Calculated properties

GaRh9W2 in No. 123, Si_Ga defect, 1 out of 4
functional: DFT (r2SCAN)
electronic DOS in a window of about ±0.4 eV centered on the Fermi energy: 0.608 states/eV per atom

Sc3Hf5N8 in R-3m, neutral Sc vacancy, 32-atom cell
functional: DFT (r2SCAN)
electronic DOS in a window of about ±0.4 eV centered on the Fermi energy: 0.197 states/eV per atom

MoW2Nb in No. 225, Ta_Nb defect, with 6.25% tantalum
functional: DFT-PBEsol
electronic DOS in a window of about ±0.4 eV centered on the Fermi energy: 0.539 states/eV per atom

Pt2Si3 in P63/mmc, Rh substituting for Pt, 6.25% Rh
functional: DFT-PBEsol
electronic DOS in a window of about ±0.4 eV centered on the Fermi energy: 0.294 states/eV per atom

ordered Hf0.5Ti0.5W7 in No. 65, neutral V_W defect (site 2 of 6), simulation box of 32 atoms
functional: hybrid DFT (HSE06)
electronic DOS in a window of about ±0.4 eV centered on the Fermi energy: 0.473 states/eV per atom

Ni8Co4Y in No. 12, neutral V_Co defect, simulation box of 26 atoms
functional: hybrid DFT (HSE06)
electronic DOS in a window of about ±0.4 eV centered on the Fermi energy: 0.286 states/eV per atom
spin polarisation of the electronic states near the Fermi level: -15.31 %
net μ_spin per cell: 25.18 Bohr magnetons
maximum spin magnetic moment on a single atom: 2.193 Bohr magnetons

ZnNiIrSr in No. 160, neutral Ni_i defect, simulation box of 32 atoms
functional: DFT (r2SCAN)
electronic DOS in a window of about ±0.4 eV centered on the Fermi energy: 0.641 states/eV per atom

AgPdSr2 in No. 11
functional: DFT (r2SCAN)
electronic DOS in a window of about ±0.4 eV centered on the Fermi energy: 0.454 states/eV per atom

CaBa5 in No. 123, neutral Ca_i defect, simulation box of 24 atoms
functional: HISS
electronic DOS in a window of about ±0.4 eV centered on the Fermi energy: 1.213 states/eV per atom

AuZr2B2 in No. 65, Sc_Zr defect, 1 out of 12
functional: HISS
electronic DOS in a window of about ±0.4 eV centered on the Fermi energy: 0.354 states/eV per atom

Ni3W in No. 223, Pt_Ni defect, with 4.17% platinum
functional: hybrid DFT (HSE06)
electronic DOS in a window of about ±0.4 eV centered on the Fermi energy: 0.338 states/eV per atom

Ca2Ag5Zn5 in Pmmm, neutral Ca-on-Ag antisite (next to 5 Ag, 3 Ca and 4 Zn), 24-atom cell
functional: DFT-PBEsol
electronic DOS in a window of about ±0.4 eV centered on the Fermi energy: 0.425 states/eV per atom

Al4Ag in No. 12
functional: MS0
electronic DOS in a window of about ±0.4 eV centered on the Fermi energy: 0.356 states/eV per atom

Zr2MoRh in Fm-3m, neutral Mo-on-Zr antisite, 32-atom cell
functional: DFT-PBEsol
remark: doubtful
electronic DOS in a window of about ±0.4 eV centered on the Fermi energy: 0.695 states/eV per atom

anti-ThCr2Si2-type BiLa2O2, S_O defect, 1 out of 10
functional: DFT (r2SCAN)
electronic DOS in a window of about ±0.4 eV centered on the Fermi energy: 0.176 states/eV per atom

Mo3TiSe8 in No. 187, I_Se defect (site 2 of 4), 1 out of 24
functional: HSE06+D3(BJ)
electronic DOS in a window of about ±0.4 eV centered on the Fermi energy: 0.231 states/eV per atom